DFT results

| compound | symmetry | method | calculated bandgap [eV] |
|---|---|---|---|
| Tc3N2 | P3m1 | r2SCAN meta-GGA | 0.0 |
| monoclinic Sr<sub>2</sub>OsO<sub>5</sub> | C2/c, no. 15 | r2SCAN meta-GGA | 0.2 |